Simulation summary

- wurtzite GaN, Sn_Ga-Fe_Ga pair, charge 0, spin 2, about Cs symmetry, nucleus: Ga with 4 N at 1.91 to 1.96 Å, 3.13 Å from the atom with the most spin, mean of 2 alike: r2SCAN on HSE06 geometries ⁶⁹Ga quadrupole coupling constant -9.48 MHz, spin-up minus spin-down electron count in the atom's Voronoi cell 0.010 electrons